Simulation summary

## ErFeO3 orthoferrite
r2SCAN+U results
average Bader volume of Er: 12.2 Å3
average Bader volume of Fe: 7.3 Å3
average Bader volume of O: 11.9 Å3